Computed values

an O vacancy with added N near the interface of amorphous SiO2 on amorphous InGaZnO4 (model 2), 6.6 Å into the amorphous InGaZnO4 from interface 1; HISS (remark: one site in one model; a nearby site is lower; a lower state of another sort isn't counted; includes a wider rearrangement of the stack; not checked against measurements); binding energy of N relative to a free N atom (positive if bound), charge state +1 before and after binding: 4.97 eV